Computed values

HSE06-D3(BJ)//r2SCAN+rVV10 gives the etch step (*Si)Si(OH)3 + H2O(g) + NH3(g) → *SiH + NH3(g) + Si(OH)4(g) (H2O breaking the last Si-Si back bond, with NH3 as the proton's relay; once the site has reacted with 2 H2O) on Si(111) surface with each topmost Si atom bonded to one H atom (1.15 nm² supercell) (remark: not checked against measurements) a coadsorption energy E_coads of both reactant molecules (negative = bound) of -1.04 eV.